Computed values

the ligand redistribution RhH$_{2}$F$_{4}$(g) + SiH$_{4}$(g) → RhH$_{3}$F$_{3}$(g) + SiH$_{3}$F(g) was studied in ωB97X-D3(BJ), where its Si-F distance (new bond in the second product) equals 1.61 Å, its Si-F Mayer bond order (new bond in the second product) equals 1.06 and its Hirshfeld charge on the Si in the second product equals 0.43 e.